Calculated properties

Q: What does HSE give for SeO2 (space group P42/mbc)?
A: The calculated direct band gap is 5.34 eV.